Computed values

Al4CdO7 [No. 15], Hg at the Al position (site 2 of 2), 12.5% Hg / r2SCAN / length of lattice vector a: 13.04 Å / unit-cell edge length b: 9.097 Å / unit-cell edge length c: 5.385 Å / average distance from the dopant site to its 4 nearest neighbors: 2.203 Å / ΔV_atom/V_atom: 4.139 %